Computed values

We ran DFT-r2SCAN on Ba₂AsH (P4/nmm) and found that its V/N is 28.8 Å^3/atom.
When Hg₃SeTe₂ (I4̄m2) is calculated with DFT (LDA), the V/N is 30.8 Å^3/atom.
We ran DFT-r2SCAN on Zr₃PO (R3̄) (R3̄ ordering, 25% unlike pairs) and found that its V/N is 17.4 Å^3/atom.
We ran r²SCAN+D3(BJ) on Re₂Se₃Te (P6̄m2) (remark: doubtful) and found that its V/N is 21.8 Å^3/atom.